Computed values

crystal; space group; method; magnetic moment per atom [μB per atom]
orthorhombic Co5Cu; Amm2, No. 38; r²SCAN; 1.5
orthorhombic LaAl2 (lanthanum dialuminide); Imma, No. 74; r²SCAN; 0.2
monoclinic Li5Ni5Sn2O12; C2, No. 5; r2SCAN+U; 0.0
orthorhombic Ni2Cu; Immm, No. 71; r²SCAN; 0.4
Sc3ZnGa; Cmcm; r²SCAN; 0.3
orthorhombic Cr5FeIr6; Immm, No. 71; r²SCAN; 0.0
orthorhombic TiCuAl; Imma, No. 74; r²SCAN; 0.4
orthorhombic Y5Zn2Te2; Cmcm, No. 63; r2SCAN+rVV10; 0.1
hexagonal VAlB4; P6/mmm, No. 191; r²SCAN; 0.0
tetragonal YCo4Ge2; P42/mnm, No. 136; r²SCAN; 0.9
monoclinic Tl3Pu2HfS6; C2/m, No. 12; r2SCAN+rVV10; 0.9
rhombohedral Fe6CoPt; R-3m, No. 166; r²SCAN; 2.4
monoclinic Mn2NbO3(PO4); Cm, No. 8; r2SCAN+U; 0.0
La3PdSi3; Imm2; r²SCAN; 0.1
tetragonal Co2PdPtSi2; P4mm, No. 99; r²SCAN; 0.1
monoclinic AcAg2O4; C2/c, No. 15; r²SCAN; 0.0